Calculated properties

| Compound | Space group | Case | Method | Remark | Result |
|---|---|---|---|---|---|
| Co₃NiSi₈ | No. 12 | -1.5% biaxial strain in the (100) plane | GFN1-xTB (tight binding) | - | E(ε) − E(0) 3.956 meV atom⁻¹; avg. in-plane stress (+ = tension) -3.194 GPa |
| VNbN₂ | No. 187 | - | GGA-PBEsol | - | mean carrier speed at the Fermi energy 2.477 10⁵ m/s |
| ordered Sn₁.₅Si₁.₅N₄ | No. 146 | - | HSE06@PBE | - | theoretical minimum direct band gap 2.840 eV |
| PdNiAg₂ | No. 47 | +1.6% biaxial strain in the (010) plane, other dimensions held | r2SCAN meta-GGA | - | magnetization M 0.2 Bohr magnetons per atom |
| calcite CaCO3 | R-3c | +1.5% shear strain between [1-100] and [0001] | WC | - | E(ε) − E(0) 0.290 meV atom⁻¹; shearing stress 0.501 GPa |
| CuSeS | Pca21 | +3% biaxial strain in the (001) plane | MS2 | - | electronic DOS in a window of about ±0.4 eV centered on the Fermi energy 0.593 states/eV per atom |
| HfGe₂SiO₈ | No. 6 | - | r²SCANh | - | theoretical minimum direct band gap 3.435 eV |
| In₂Ga₃AlP₆ | No. 156 | - | GGA-PBEsol | doubtful | mean high-frequency relative permittivity 10.58; directionally averaged long-wavelength refractive index 3.252 |
| InGaN2 | Cm | -0.75% biaxial strain in the (010) plane | GGA-PBEsol | - | CBM effective mass 0.07 m_0 |
| HfSnO₄ | No. 65 | +1.2% uniaxial strain along [100] | GGA-PBEsol | - | wavenumber of the lowest-lying optical phonon at the Brillouin zone centre (negative if imaginary) 117.8 1/cm |
| InGaO₃ | No. 161 | - | GGA-PBE | - | enthalpy of formation -1.6 eV/atom |
| ordered Sn₀.₅Si₀.₅S₂ | No. 10 | - | PBE+D3(BJ) | - | volumetric mass density 3.773 g/cm³; average nearest-neighbor distance 2.379 Å; a-axis lattice constant 5.788 Å; lattice parameter b 3.455 Å; c lattice constant 6.053 Å; β angle of the conventional unit cell 90.47 ° |
| orthorhombic ZnSiN₂ | No. 33 | +1.5% uniaxial strain along [100], other dimensions held | GGA-PBEsol | - | ε(0) 10 |
| WC-type MoN | - | +2% uniaxial strain along [1-100], other dimensions held | AM05 | - | electronic DOS in a window of about ±0.2 eV centered on the Fermi energy 0.549 states/eV per atom; mean carrier speed at the Fermi energy 6.200 10⁵ m/s |
| YCu | No. 221 | - | DFT-LDA | - | electronic DOS in a window of about ±0.2 eV centered on the Fermi energy 0.602 states/eV per atom; mean carrier speed at the Fermi energy 5.676 10⁵ m/s |
| AgCu | No. 123 | -1.5% uniaxial strain along [001] | DFT-LDA | doubtful: the k-mesh, or the interpolation on it, may be too coarse | E(ε) − E(0) 1.048 meV atom⁻¹; tension-positive uniaxial stress -1.345 GPa |